Simulation summary

| formula | symmetry | system | functional | DOS within ~0.2 eV of EF [states/eV per atom] |
|---|---|---|---|---|
| Sc4AsSb2Bi | P2/m | at 1.5 GPa | SOGGA | 0.194 |
| Y4Ru2NiGa | R-3m | - | r²SCAN | 0.575 |